Computed values

Cs3CuHf2Te10 (cesium copper hafnium telluride) in P-1 was studied in r2SCAN+rVV10, where its hole mass m_h at 5 degrees from [10−1] equals 2.1 m_0, its hole effective mass m_h* at 6° from [010] equals 3.7 m_0 and its hole mass m_h at 12 degrees from [101] equals 6.9 m_0.
Within r2SCAN+rVV10, KTb(C2O4)(SO4)·H2O in P21/c is found to have a hole effective mass along a of 7.6 m_0.
Within r²SCAN, CsTcH2F8 in P-1 is found to have a hole effective mass m_h* at 7° from [010] of 20 m_0.
SrYSe2F in P4/nmm was studied in r²SCAN, where its m_h* (ab plane) equals 0.93 m_0 and its c-axis hole effective mass equals 23 m_0.